DFT results

formula  space group  system  theory  result
PbSnSe2  P4/nmm  -  r2SCAN  volume 29 Å³ per atom
Ag2NaInI4  P2/m, no. 10  using the K2NaInI4 cell parameters  TPSSh  calculated smallest direct gap 3.023 eV